Computed values

| Formula | Case | Method | Remark | VBM depth below vacuum [eV] |
|---|---|---|---|---|
| SnSSe | sheet, two layers, parallel, Se over Sn | rev-vdW-DF2 | doubtful | 6.6 |
| GeBi2Te4 | sheet, two layers, parallel, Te over a deeper Te | DFT (LDA) | - | 5.1 |
| gallium(II) sulfide | freestanding sheet, two monolayers in the same orientation, sulfur above gallium | MS2 | - | 6.2 |
| InGaSeTe | sheet | PBE+D3(BJ) | doubtful | 4.9 |
| molybdenum diselenide | freestanding sheet | DFT-PBE | - | 5.3 |
| bismuth telluride | freestanding sheet, parallel-stacked bilayer with Te directly above non-interfacial Te | RPBE+D3 | - | 4.2 |
| BiSbSe₃ | freestanding sheet | r2SCAN+rVV10 | doubtful | 5.8 |
| zirconium disulfide | freestanding sheet, double layer, interlayer rotation 180°, S–S eclipsed across the interface | SCAN | - | 6.7 |
| GaInTe₂ | freestanding sheet, bilayer, 180° twist, Te on top of In | PBE+D3 | doubtful | 5.1 |
| calcium chloride | freestanding sheet, two monolayers in the same orientation, chlorine above calcium | PBE+D3(BJ) | - | 8.0 |
| BiSbSnTe₄ | freestanding sheet, bilayer, one layer rotated by 180°, Te over deeper-lying Te | WC | - | 4.9 |
| AlCdInS₄ | freestanding sheet, parallel-stacked bilayer with S directly above non-interfacial S | RPBE+D3 | doubtful | 5.0 |
| GaInS₂ | freestanding sheet, bilayer, 180° twist, S on top of Ga | HSE06@PBE | doubtful | 6.2 |
| Bi₂SeTe₂ | freestanding sheet, bilayer, parallel stacking, Te over Te | DFT-r2SCAN | doubtful | 5.9 |
| molybdenum disulfide | freestanding sheet, 180°-twisted bilayer with S in the hollow position | optB88-vdW | - | 5.7 |
| indium monosulfide | freestanding sheet, bilayer, 180° twist, S on top of In | r2SCAN+rVV10 | - | 6.4 |
| Bi₂GeSeTe₃ | freestanding sheet | HSE03 | doubtful | 5.0 |
| SiSSe | sheet, two layers, turned 180°, Se over Si | PBE+D3(BJ) | doubtful | 5.9 |
| Sb₂Se₂Te | freestanding sheet | SCAN | - | 5.6 |
| SbBiSeTe2 | sheet, two layers, parallel, Te over Se | PBE+D3(BJ) | doubtful | 4.9 |
| SSeZr | freestanding sheet, double layer, interlayer rotation 180°, S–S eclipsed across the interface | HSEsol | doubtful | 6.3 |
| WTe2 | sheet | rev-vdW-DF2 | - | 4.9 |
| Bi₂Se₂Te | freestanding sheet, bilayer, 180° twist, Se on top of Te | DFT-r2SCAN | - | 5.8 |
| MoSSe | freestanding sheet, parallel-stacked bilayer with S in the hollow position | PBE+D3(BJ) | doubtful | 4.4 |